DFT results

compound & space group & case & functional & remark & hole mass (harmonic mean over directions) [m_e] \\
\hline
rhombohedral AsIn$_{2}$AlO$_{6}$ & R3 & - & AM05 & - & 2.071 \\
orthorhombic Pd$_{2}$CaSrO$_{6}$ & Amm2 & - & DFT-r2SCAN & - & 2.224 \\
hexagonal WZnN$_{2}$ & P6$_{3}$/mmc & - & TASK & - & 0.607 \\
Bi2O3 & P-421c & - & DFT-r2SCAN & doubtful & 2.362 \\
orthorhombic HfAu$_{2}$BaS$_{4}$ & I222 & - & MS0 & - & 0.627 \\
monoclinic C$_{6}$H$_{10}$Se$_{6}$ & C2 & external pressure of 6 GPa & PBEsol+D3 & - & 2.127 \\
orthorhombic GaSbO$_{4}$ & Pnc2 & - & DFT (LDA) & doubtful & 2.549 \\
orthorhombic Ag$_{3}$PS$_{4}$ & Pmn2$_{1}$ & - & DFT-r2SCAN & - & 0.971 \\